DFT results

* GaPH2Cl2 (Imm2): DFT-HSE06 computed minimum direct band gap 4.31 eV
* triclinic Zr5Po3Cl22 (P1, #1): HSE06+D3 computed minimum direct band gap 1.67 eV, ρ 3.57 g/cm^3, energy relative to competing phases 41 meV atom⁻¹